Computed values

With r2SCAN+D3(BJ), we obtain for a $\mathrm{H_{i}}$ (q = 0) center in W$_{3}$MoS$_{4}$Te$_{4}$ (Pm, no. 6) (relative to the pure elements, supercell of 24 atoms) a defect formation energy of 0.9 eV.